Simulation summary

When Li$_{2}$HF (P$\bar{3}$m1) is calculated with r2SCAN meta-GGA, the enthalpy of formation is -1.79 eV/atom.

We ran r2SCAN meta-GGA on ScTi$_{2}$Os$_{3}$ (P4/mmm) and found that its enthalpy of formation is -0.68 eV/atom.